Computed values

Si(100)-(2×1), with one F on each dimer atom, one impact of a neutral 25 eV Kr atom, incident along the normal, on a line that passes 1.31 Å from Si 2.5 Å below the top and 0.63 Å from Si 3.9 Å below the top, slab at 0 K / RPBE on r2SCAN geometries (remark: not checked against measurements; one trajectory, not a mean) / irreversible energy change: relaxed slab with the Kr and all ejecta at rest, over the untouched slab and the free projectile: 6.40 eV